DFT results

Al2InGaP4 (space group Pm) by GFN1-xTB (tight binding) => G_Hill 33.39 GPa, E_VRH 86.53 GPa, Poisson's ratio from the Hill-averaged bulk and shear moduli 0.296, empirically estimated Vickers hardness 5.041 GPa, polycrystalline longitudinal sound velocity 5.901 km s⁻¹, shear sound speed (polycrystalline) 3.177 km s⁻¹
CuAgBr₂ (space group No. 115) by PET-MAD-S 1.6 (machine-learned potential) => G_Hill 3.35 GPa, E_VRH 9.79 GPa, Poisson's ratio from the Hill-averaged bulk and shear moduli 0.459, polycrystalline longitudinal sound velocity 2.903 km s⁻¹, shear sound speed (polycrystalline) 0.798 km s⁻¹, θ_D^el 91.37 K
ordered BeSi₀.₅Ge₀.₅As₂ (space group No. 82) by PET-OMat-S (machine-learned potential) => G_Hill 52.53 GPa, E_VRH 126.7 GPa, maximum zone-centre phonon frequency ω_max of the modelled cell 550.6 cm^-1, formation energy referenced to the I-42d phases of BeGeAs₂ and BeSiAs₂ 0.850 meV/atom, Poisson's ratio from the Hill-averaged bulk and shear moduli 0.206, polycrystalline longitudinal sound velocity 5.690 km s⁻¹
FeNi₂ (space group No. 139) by PET-OMat-S (machine-learned potential) => G_Hill 83.44 GPa, E_VRH 214.0 GPa, single-crystal elastic constant C11 315.9 GPa, single-crystal elastic constant C12 39.78 GPa, single-crystal elastic constant C13 130.3 GPa, single-crystal elastic constant C33 245.3 GPa
SiC₃O₈ (space group No. 5) by MACE-MPA-0 (machine-learned potential) => G_Hill 82.25 GPa, E_VRH 183.3 GPa, maximum zone-centre phonon frequency ω_max of the modelled cell 1219 cm^-1, formation energy referenced to the P41212 phases of SiO₂ and CO₂ 32.72 meV/atom, Poisson's ratio from the Hill-averaged bulk and shear moduli 0.115, polycrystalline longitudinal sound velocity 8.061 km s⁻¹
GaAlO3 (space group R-3c) by PBEsol => G_Hill 103.3 GPa, E_VRH 264.2 GPa, single-crystal elastic constant C11 406.5 GPa, single-crystal elastic constant C12 193.1 GPa, single-crystal elastic constant C13 91.20 GPa, single-crystal elastic constant C33 285.8 GPa
Sb₃Se₈ (space group No. 148) by PET-OMAD-S (machine-learned potential) => G_Hill 14.80 GPa, E_VRH 39.65 GPa, single-crystal elastic constant C11 63.48 GPa, single-crystal elastic constant C12 42.49 GPa, single-crystal elastic constant C13 28.37 GPa, single-crystal elastic constant C33 51.99 GPa
La2Br5Cl (space group Pm) by PBEsol => G_Hill 16.59 GPa, E_VRH 42.42 GPa, maximum zone-centre phonon frequency ω_max of the modelled cell 189.4 cm^-1, formation energy referenced to the P63/m phases of LaCl₃ and LaBr₃ 3.526 meV/atom, Poisson's ratio from the Hill-averaged bulk and shear moduli 0.278, polycrystalline longitudinal sound velocity 3.281 km s⁻¹